* Ag2Ga2STe3 (C2): mTASK direction-averaged hole mass mh (harmonic mean) 0.286 mₑ
* Bi3AlS6 (R3m): r²SCAN+D4 (remark: doubtful: it includes the strain energy of another functional's geometry) heat of formation -0.60 eV/atom
* CdHgS2 (P-4m2): DFT-HSE06 computed energy gap 1.05 eV
* Be2Zn3S3Te2 (R3m): DFT-r2SCAN lowest Γ-point phonon frequency excluding acoustic modes (imaginary reported as negative) 40.00 cm-1